Q: What does DFT-r2SCAN give for half-Heusler IrHfSb?
A: The net moment is 0.00 μB per atom.

Task: estimate the DFT-r2SCAN result for HgSi2O4 [Imma].
Answer: net moment 0.00 μB per atom

Q: What does DFT-r2SCAN give for InPb [P4/mmm]?
A: The net moment is 0.00 μB per atom.

Q: What does DFT-r2SCAN give for TbScW2C3 [Cm] (remark: 4f moments left out)?
A: The net moment is 0.00 μB per atom.

Task: estimate the r2SCAN+rVV10 result for Ca3NH [P3m1].
Answer: net moment 0.00 μB per atom

Task: estimate the r2SCAN+rVV10 result for SbIO6 [Pn-3].
Answer: net moment 0.00 μB per atom

Task: estimate the r2SCAN+rVV10 result for ZrP2S7 [C2].
Answer: net moment 0.00 μB per atom

Task: estimate the DFT-PBEsol result for ScPd4PtH4 [Cmmm].
Answer: net moment 0.00 μB per atom

Task: estimate the DFT-r2SCAN result for VCdAgO4 [Cm].
Answer: net moment 0.00 μB per atom

Q: What does DFT-r2SCAN give for trirutile WNbLiO6?
A: The net moment is 0.00 μB per atom.

Task: estimate the DFT-r2SCAN result for PbS (lead monosulfide) [C2/m].
Answer: net moment 0.00 μB per atom

Q: What does r2SCAN+D4 give for paraelectric SbSI [Pnma]?
A: The net moment is 0.00 μB per atom.